First-principles data

La$_2$Pd$_4$Ga$_3$Al$_3$ (P6/mmm), (10-10)-plane biaxial strain: +2%
functional: PBEsol
remark: doubtful
strain-induced change in total energy: 8.717 meV atom⁻¹